Simulation summary

According to r²SCAN, an O atom (bonded to 2 In and 1 Zn; 3.01 Å from the defect) at an O vacancy (charge +2; the missing O was bonded to 1 In, 1 Ga and 1 Zn; nearest metals In at 1.8 Å, Zn at 2.1 Å, Ga at 2.5 Å, Zn at 2.8 Å and Zn at 3.1 Å) in amorphous InGaZnO4 of low density (5.24 g/cm³) (remark: not checked against measurements; a learned potential made the glass; includes a lasting rearrangement of the glass; without the cell's charged background, about 0.2 eV higher per unit of positive charge; with the core hole its sign may differ) has an O 1s binding energy shift without final-state effects, relative to the O average in the defect-free film of 0.15 eV and an initial-state chemical shift of the O 1s XPS binding energy from the same atom's defect-free value of -0.06 eV.